S(O) in alpha-PbO2-type SnO2 (optimal growth conditions for forming the defect) was studied in r2SCAN with HSE06 band edges (remark: further charges may be stable), where its formation energy in the +1 charge state with the Fermi level at the valence band maximum equals 0.40 eV.
In-site Pr in rh-In₂O₃ (in the growth that favours it most) was studied in r2SCAN with HSE06 band edges, where its formation energy in the +1 charge state with the Fermi level at the valence band maximum equals 0.42 eV.
Within DFT-r2SCAN, PuIr4B4 (P42/n) is found to have a zz component of the Ir electric-field-gradient tensor in its principal axis system of -12.1 ×10²¹ V/m², a (Vxx − Vyy)/Vzz at the Ir site of 0.75, an unsigned quadrupole coupling constant (QCC) of Ir of 238 MHz and a highest nuclear quadrupole resonance frequency of iridium of 130 MHz.
BaAlSi5O2N7 (P1) was studied in DFT-r2SCAN, where its RMS atomic displacement (Si, a axis, 298 K) equals 0.052 Å, its rms displacement u_rms of Si along [010] at T = 298 K equals 0.055 Å, its rms displacement of Si along c at 298 K equals 0.056 Å, its RMS atomic displacement (O, a axis, 298 K) equals 0.095 Å, its rms displacement u_rms of O along [010] at T = 298 K equals 0.079 Å and its rms displacement of O along c at 298 K equals 0.075 Å.
potassium titanium sulfide (KTiS2) (R-3m) was studied in r2SCAN with spin–orbit coupling, where its MAE density equals -0.028 MJ/m³ and its MCA energy equals -0.014 meV per magnetic atom.
Within DFT-r2SCAN, MoCoP (Pnma) is found to have a mean spins by Hirshfeld partitioning (Co) of 0.39 μB.
The Cu 2p core level of CaCu2O3 (Pmmn) (reference: copper, in space group 225) was studied in DFT-r2SCAN (remark: Divalent Cu's line probably comes out about 2 eV too low, so even the shift's sign may be wrong), where its binding energy relative to the valence band maximum equals 931.51 eV, its core-level binding energy shift equals -1.19 eV and its screening contribution to the core-level shift equals -0.95 eV.
the Ni-Ir-Ga compound NiIrGa2 (P4/mmm) was studied in DFT-r2SCAN, where its unsigned quadrupole coupling constant (QCC) of Ir equals 76.7 MHz and its highest nuclear quadrupole resonance frequency of iridium equals 38.3 MHz.
Within r2SCAN with spin–orbit coupling, hafnium chromium germanide (HfCrGe) (Pnma) is found to have a hafnium orbital moment m_orb for S ∥ c of -0.027 μ_B, a germanium orbital moment m_orb for S ∥ c of 0.002 μ_B, a Hf orbital moment for magnetization along the a axis of -0.015 μ_B and a Ge orbital moment for magnetization along the a axis of -0.002 μ_B.
Within DFT-r2SCAN, the Sr-Pt-Al compound Sr2Pt2Al (Fdd2) is found to have a zz component of the Pt electric-field-gradient tensor in its principal axis system of -26.4 ×10²¹ V/m² and a (Vxx − Vyy)/Vzz at the Pt site of 0.86.
Within r2SCAN with spin–orbit coupling, manganese rhodium sulfide (Mn2RhS4) (C2/m) is found to have a μ_orb of Mn (spins ∥ b) of 0.004 μ_B and a Mn orbital moment for magnetization along [0.59 0 1] of 0.006 μ_B.
Within r2SCAN+rVV10, barium rhodium silicide (BaRhSi) (P4/nmm) is found to have a bare plasma frequency ωpl of 2.30 eV, a root-mean-square Fermi velocity of 3.53 ×10⁵ m/s, a resistivity–mean free path product (ρλ) of 34.8 ×10⁻¹⁶ Ω m², an ωp,min of 1.40 eV, a plasma frequency along the direction where it is highest of 2.64 eV and a resistivity–mean free path product along the best axis of 27.3 ×10⁻¹⁶ Ω m².
C12H6KN4O2S (P21/m) was studied in DFT-HSE06, where its computed electronic band gap equals 1.13 eV.
Within DFT-HSE06, V(Sm) in Sm-Au-Bi compound Sm3Au3Bi4 (I-43d) (remark: further charges may be stable; 4f levels left out) is found to have a (-1/-3) CTL above the VBM of 0.27 eV and a (-1/-3) CTL below the CBM of 0.50 eV.
W(Nb) in scheelite-type DyNbO4 was studied in r2SCAN with HSE06 band edges (remark: 4f levels left out), where its (+1/0) CTL above the VBM equals 4.18 eV, its (+1/0) CTL below the CBM equals 1.27 eV, its (0/-1) CTL above the VBM equals 5.08 eV and its (0/-1) CTL below the CBM equals 0.38 eV.
Within DFT-r2SCAN, the Nb-Ru-Ir compound Nb2RuIr (P4/mmm) is found to have a zz component of the Ir electric-field-gradient tensor in its principal axis system of 10.3 ×10²¹ V/m², a (Vxx − Vyy)/Vzz at the Ir site of 0.00, an unsigned quadrupole coupling constant (QCC) of Ir of 202 MHz and a highest nuclear quadrupole resonance frequency of iridium of 101 MHz.
Within DFT-r2SCAN, the Pt-Au-In compound PtAu14In (Amm2) is found to have a zz component of the Pt electric-field-gradient tensor in its principal axis system of 8.43 ×10²¹ V/m² and a (Vxx − Vyy)/Vzz at the Pt site of 0.10.
Within r2SCAN+rVV10 shifted to the HSE06 gap, cesium potassium zinc antimonide (CsK3ZnSb2) (P63/mmc) is found to have an α_dir(589 nm) of 4.8 per μm.
Within r2SCAN+rVV10, TaSe4Cl6 (P-1) is found to have a computed Eg^dir of 0.57 eV and a computed Eg (with SOC) of 0.41 eV.
mercury selenide (HgSe) (P42/mnm) was studied in r2SCAN+rVV10, where its zz component of the Hg electric-field-gradient tensor in its principal axis system equals 14.3 ×10²¹ V/m², its (Vxx − Vyy)/Vzz at the Hg site equals 0.32, its unsigned quadrupole coupling constant (QCC) of Hg equals 134 MHz and its highest nuclear quadrupole resonance frequency of mercury equals 67.9 MHz.
Within r2SCAN with HSE06 band edges, Hf(Ga) in zinc indium gallium oxide (ZnInGaO4) (R3m) (optimal growth conditions for forming the defect) (remark: further charges may be stable) is found to have a formation energy (EF = Eg/2) of -0.41 eV.
barium palladium oxide (BaPdO2) (Cmcm) was studied in DFT-r2SCAN, where its e⁻ polaron eff. mass equals 6.1 m₀.
the V-Cr-Al compound V3Cr2Al2 (R-3m) was studied in DFT-r2SCAN, where its spin-wave stiffness coefficient equals 4640 meV Å² and its magnetic exchange stiffness (Aex) equals 24 pJ/m.
Within DFT-r2SCAN, the Sr-Mg-Au-Ga compound SrMg2Au2Ga2 (R-3m) is found to have a zz component of the Au electric-field-gradient tensor in its principal axis system of 17.1 ×10²¹ V/m², a (Vxx − Vyy)/Vzz at the Au site of 0.00, an unsigned quadrupole coupling constant (QCC) of Au of 226 MHz and a highest nuclear quadrupole resonance frequency of gold of 113 MHz.
a titanium nitride contact to In2AsP(001) was studied in r2SCAN with HSE06 band edges (remark: this method failed a lab check: a barrier's change between two contacts on one III–V crystal; this method failed a lab check: a barrier's change between two nitrides or other such compounds on Si or Ge), where its n-type Schottky barrier equals -0.09 eV.
Within r2SCAN with spin–orbit coupling, CdI2-type VCl2 (P-3m1) is found to have a V orbital moment for magnetization along [−0.05 −0.10 1] of -0.022 μ_B and a V orbital moment for magnetization along [0.50 1 0.03] of -0.022 μ_B.
Within r2SCAN with spin–orbit coupling, the Co-Rh-Ga compound CoRhGa2 (P4/mmm) is found to have a MAE density of 0.038 MJ/m³ and a MCA energy of 0.012 meV per magnetic atom.
Zr(Hf) in OI-HfO2 (optimal growth conditions for forming the defect) was studied in r2SCAN with HSE06 band edges (remark: further charges may be stable), where its formation energy (EF = Eg/2) equals 0.05 eV.
Within r2SCAN with HSE06 band edges, O on N's site in Sr3GaN3 (P63/m) (in the growth that favours it most) (remark: further charges may be stable) is found to have a formation energy (EF = Eg/2) of 0.10 eV.
Within DFT-r2SCAN, the V-Mo-Al compound VMoAl (P3m1) is found to have an E above hull of 45 meV per atom.
the Hf-Ru-Pt-Al compound HfRuPtAl (I-4m2) was studied in DFT-r2SCAN, where its zz component of the Hf electric-field-gradient tensor in its principal axis system equals -0.90 ×10²¹ V/m², its unsigned quadrupole coupling constant (QCC) of Hf equals 73.5 MHz, its highest nuclear quadrupole resonance frequency of hafnium equals 15.8 MHz and its zz component of the Ru electric-field-gradient tensor in its principal axis system equals 2.23 ×10²¹ V/m².
Cl(O) in strontium bismuth oxide (Sr2Bi2O7) (Imma) (8h site at (0, 0.09, 0.27)) was studied in r2SCAN with HSE06 band edges (remark: further charges may be stable), where its (+1/0) CTL above the VBM equals 1.66 eV.